Calculated properties

Compound	Space group	Case	Theory	Remark	Result
Ca2PaSi6	R3m	-	DFT (r2SCAN)	-	formation energy -0.36 eV per atom
Na10Mn13P12	P4mm	-	DFT (r2SCAN)	-	theoretical band gap 0.00 eV
Li2Fe2OSe3	Pc	-	a test of r2SCAN's magnetic order (no splitting calculated)	-	mean altermagnetic splitting in HSE06 0.000 eV
GdCoIr2B2	Cmmm	-	DFT (r2SCAN)	the magnetic order is undecided	magnetic moment 0.00 μB per atom
TlBiSe2	R-3m	-	DFT (PBE)	-	volume 33.0 Å³ per atom
Ag2CoF5	C2/c	-	DFT (PBEsol)	-	volume 12.8 Å³ per atom
Li3SbS3	R3c	-	DFT (PBE)	-	volume 20.1 Å³ per atom
NaCoTiO4	P2_1/m	-	r2SCAN+U	-	formation energy -2.27 eV per atom
BaSrSbF	P21/c	no spin	r2SCAN+rVV10	-	theoretical band gap 1.11 eV
U6Be2Al	P6/mmm	-	DFT (r2SCAN)	-	density 16.41 g/cm³; energy above competing phases 42 meV/atom; cohesive energy 4.92 eV/atom; states at Fermi level 0.91 per eV per atom
TlRaAlF6	P4/nmm	-	DFT (r2SCAN)	-	volume 16.4 Å³ per atom
RbKBe2O3	Pnma	-	r2SCAN+rVV10	-	formation energy -2.33 eV per atom
LiAlS2	P4_12_12	-	hybrid DFT (HSE06)	-	theoretical band gap 4.86 eV
Cs4AgBiSe	R3m	-	hybrid DFT (HSE06)	-	theoretical band gap 0.75 eV
Cs2Mn3FeSb4	Cmme	-	DFT (r2SCAN)	-	magnetic moment 0.00 μB per atom
SrIrO4	P2/c	-	DFT (r2SCAN)	-	volume 14.1 Å³ per atom